DFT results

Calculations on Sb2S2Se [Pnnm] with PET-OMat-S (machine-learned potential) yield an E_f of -0.2 eV/atom.
With r2SCAN meta-GGA, we obtain for HgPd2Cu3 [P-3m1] an electronic density of states near the Fermi level (within about 0.4 eV) of 0.331 states/eV per atom and an ω_max(Γ) of the simulation cell of 200.4 1/cm.
Calculations on C15 NbCo2 [Fd-3m] with LDA (VWN) yield a theoretical energy gap of 0.0 eV. Experimentally, NbCo2 (Fd-3m) has a band gap of 0 eV (MgCu2 type, a metal, no gap).
With GGA-PBEsol, we obtain for Nb3Co2Cu [P-3m1] a mean atomic volume of 14 A^3/atom.
Calculations on Hf2SnSb3 [P-4m2] with PET-OMAD-S (machine-learned potential) yield a lowest zone-centre optic mode frequency (negative when imaginary) of 67.74 1/cm.
With r2SCAN meta-GGA, we obtain for alpha-VIr (remark: without LO-TO splitting) a highest Γ-point phonon frequency of 348 1/cm.
With DFT-LDA, we obtain for Mg2Zr3In3 [C222] (remark: doubtful: it includes the strain energy of another functional's geometry) an E_f of -0.1 eV/atom.
With G0W0+BSE, we obtain for RbMgAgTe2 [I-4m2] a 589 nm refractive index with excitonic contributions included of 2.664.
With PBEsol+SOC, we obtain for GdAg2Si2 [I4/mmm] a net magnetization of 0.0 μ_B/atom.
With DFT-LDA, we obtain for Mg3AsCl3 [Pm-3m] an E_f of -1.5 eV/atom.
With GGA-PBEsol, we obtain for ordered Ga0.8Al0.2P [Imm2] a mean atomic volume of 20 A^3/atom.
With HSE06 hybrid DFT, we obtain for Ti3Al (trititanium aluminide) [Pmmn] a theoretical energy gap of 0.0 eV. As measured, Ti3Al (P63/mmc) has a band gap of 0 eV (metallic, no gap).